Calculations on a Ga atom (neighbours O at 1.82, 1.95, 1.96, 2.01 and 2.10 Å; nearest metal Ga at 3.00 Å; 5.12 Å from the defect) at an O vacancy (charge +1; the missing O was bonded to 3 Ga; nearest metals Ga at 1.7 Å, Ga at 2.4 Å, Zn at 3.3 Å, Zn at 3.4 Å and Ga at 3.5 Å) in amorphous Ga-Zn-O with Ga:Zn = 2:1 with r2SCAN (remark: a learned potential made the glass; this form is never the stable one in HSE06) yield a net s spin on the atom (in its PAW sphere) of 0.001 electrons, a net p spin on the atom (in its PAW sphere) of 0.001 electrons and a net d spin on the atom (in its PAW sphere) of 0.000 electrons.

With LAK on r2SCAN geometries, we obtain for an In atom (neighbours O at 2.12, 2.15 and 2.17 Å; H at 1.78 Å; nearest metal Ga at 3.34 Å; 1.78 Å from the defect) at an O vacancy holding one H (charge 0; as H on metal; the missing O was bonded to 4 In; nearest metals In at 2.1 Å, In at 2.2 Å, In at 2.6 Å, In at 2.7 Å and Ga at 3.6 Å) in InGaZnO4 (amorphous, low density, 5.53 g/cm³) (remark: a learned potential made the glass; this form is never the stable one in HSE06) a net s spin on the atom (in its PAW sphere) of 0.022 electrons, a net p spin on the atom (in its PAW sphere) of 0.065 electrons and a net d spin on the atom (in its PAW sphere) of 0.008 electrons.

With PBEsol on HSE06 geometries, we obtain for titanium on a lattice site in Si (charge -1, spin 1/2, about D2d symmetry, nucleus: Ti with 4 Si at 2.50 Å, part of the defect and with the most spin) (remark: sensitive to the k-mesh) a net spin on the atom (in its Voronoi cell) of 0.423 electrons.

With HSE06 on r2SCAN+rVV10 geometries, we obtain for monoclinic HfO2 (P21/c) with uncompensated O vacancies on 1.56% of O sites (in-plane lattice fixed to that of the (111)-oriented polar phase under 0% biaxial strain, own lowest-energy orientation, Hf32O63 supercell) (remark: not checked against measurements; the monoclinic phase is strongly distorted) an energy relative to the polar Pca21 film of 13.6 meV per formula unit.